Compound; Space group; Theory; P-type doping limit above the valence-band top [eV]; N-type doping limit below the conduction-band bottom [eV]
GeSiS₄; I-4; the study of doping limits (r2SCAN+rVV10, against HSE06's band edges); 0.12; 0.32